{"compound": "bare α-Al2O3(0001)", "system": "O atom (bonded to C, and to Al of the surface; one of 3 alike) of intact adsorbed W(CO)6, coverage 0.73 per nm²", "method": "r2SCAN ΔSCF on r2SCAN+rVV10 geometries", "remark": "its lab check passed, but had no case like this", "initial-state part of BE(O 1s) − BE(substrate O 1s) [eV]": 5.64}
{"compound": "hydroxylated hexagonal La2O3(0001) surface at a coverage of 10.0 OH nm⁻²", "system": "O atom (in CH3O3S; bonded to S, and to 2 La of the surface; accepting an H bond from O) of the adsorbed product of the step OH* + MeSO3H → O3SMe* + H2O, coverage 0.83 per nm²", "method": "r2SCAN ΔSCF on r2SCAN+rVV10 geometries", "remark": "its lab check passed, but had no case like this; one of several forms of this termination; the surface is metastable, as it has a lower form; the substrate's O line converged slowly; the product may have lower forms", "initial-state part of BE(O 1s) − BE(substrate O 1s) [eV]": 2.60}
{"compound": "surface-hydroxylated m-HfO2(-111) (2.3 OH_t and 2.3 OH_br per nm²)", "system": "O atom (in C9H17HfN2O3; bonded to 2 O) of the adsorbed product of the step O-Hf(C5H5)(NMe2)2* + O3 → O-Hf(NMe2)2(C5H5O3)* (earlier: HfCp(NMe2)3 binds at O-H and loses NMe2 as HNMe2), coverage 0.76 per nm²", "method": "r2SCAN ΔSCF on r2SCAN+rVV10 geometries", "remark": "not checked against measurements; the product may have lower forms", "initial-state part of the O 1s shift (relative to O bonded to 2 O in gaseous O3) [eV]": -5.20}
{"compound": "(110) silicon with a nitrided SiO2 dielectric", "system": "O atom (bonded to 2 Si at 1.61 to 1.64 Å with an angle of 161°; 3.1 Å from the defect's centre; 0.7 Å into the amorphous SiO2 from the interface) at a Si dangling bond (backed by three Si, a centre of the Pb family) (charge 0; spin moment 1 μB; 0.8 Å into the Si from the interface) in a stack", "method": "PBEsol ΔSCF on HSE06 geometries", "remark": "atoms' shifts narrowly missed their lab check; one small model of the interface", "O 1s core-level shift in the initial-state approximation, with respect to the same atom in the absence of the defect [eV]": 0.00, "O 1s ΔBE, final-state part (with defect minus without, same atom) [eV]": -0.02}
{"compound": "amorphous SiO2 surface with OH at an areal density of 4.1 nm⁻²", "system": "O atom (bonded to O and Si of the surface) of adsorbed atomic O, coverage 0.69 per nm²", "method": "r2SCAN ΔSCF on r2SCAN+rVV10 geometries", "remark": "not checked against measurements; one small patch, and a learned potential made the glass; the surface is metastable, as it has a lower form; a bond of the surface opens", "O 1s initial-state shift vs. O bound to 2 H in H2O(g) [eV]": 2.49}
{"compound": "F/Si(100)-(2×1) (1 ML, one F per dimer atom)", "system": "O atom (bonded to Mo) of intact adsorbed MoO2Cl2, coverage 0.85 per nm²", "method": "r2SCAN ΔSCF on r2SCAN+rVV10 geometries", "remark": "not checked against measurements; a bond of the surface opens", "initial-state component of the O 1s binding energy shift with respect to O bound to Mo in gaseous MoO2Cl2 [eV]": 0.80}
{"compound": "hydroxylated m-ZrO2(-111) at a bridging OH coverage of 4.5 nm⁻²", "system": "O atom (bonded to Ru; accepting an H bond from O; one of 2 alike) of intact adsorbed RuO4, coverage 0.75 per nm²", "method": "r2SCAN ΔSCF on r2SCAN+rVV10 geometries", "remark": "its lab check passed, but had no case like this; a bond of the surface opens", "initial-state part of BE(O 1s) − BE(substrate O 1s) [eV]": 2.18}
{"compound": "clean a-InGaZnO4 slab", "system": "O atom (bonded to Ru, and to Zn of the surface) of intact adsorbed RuO4, coverage 0.86 per nm²", "method": "r2SCAN ΔSCF on r2SCAN+rVV10 geometries", "remark": "not checked against measurements; one small patch, and a learned potential made the glass", "initial-state component of the O 1s binding energy shift with respect to O bound to Ru in gaseous RuO4 [eV]": 0.06}
{"compound": "SiO2 layer on the 4H-SiC(11-20) surface", "system": "O atom (bonded to 3 Si at 1.81 to 1.85 Å; 4.5 Å from the defect's centre; 0.5 Å into the amorphous SiO2 from the interface) at an O vacancy (charge +1; spin moment 1 μB; 0.6 Å into the amorphous SiO2 from the interface) in a stack", "method": "PBEsol ΔSCF on HSE06 geometries", "remark": "atoms' shifts narrowly missed their lab check; one small model of the interface", "initial-state term of the O 1s XPS chemical shift, measured from the mean peak position within the amorphous SiO2 layer of the model without the defect [eV]": 2.81, "final-state shift ΔEFS(O 1s) vs. the mean line inside a-SiO2 without the defect [eV]": -1.35}
{"compound": "SiO2/Si0.5Ge0.5(001) strained to Si", "system": "O atom (bonded to 2 Si at 1.61 to 1.67 Å with an angle of 134°; 3.0 Å from the defect's centre; 1.4 Å into the amorphous SiO2 from the interface) at a Si dangling bond (backed by two Si and one Ge, a centre of the Pb family) with B in place of the Si (charge -1; spin moment 1 μB; 1.1 Å into the Si0.5Ge0.5 from the interface) in a stack", "method": "PBEsol ΔSCF on HSE06 geometries", "remark": "atoms' shifts narrowly missed their lab check; one small model of the interface; the alloy is an ordered stand-in", "O 1s core-level shift in the initial-state approximation, with respect to the same atom in the absence of the defect [eV]": -0.45, "O 1s ΔBE, final-state part (with defect minus without, same atom) [eV]": -0.02}
{"compound": "HfSiO4", "space_group": "I41/amd", "system": "vacancy of Hf, charge 0, atom: O with 1 O at 1.49 Å, 1 Si at 1.71 Å and 1 Hf at 2.35 Å, 2.3 Å from the defect", "method": "r2SCAN ΔSCF", "remark": "such values missed their lab check", "initial-state contribution to the O 1s core-level shift relative to the perfect crystal [eV]": 2.47}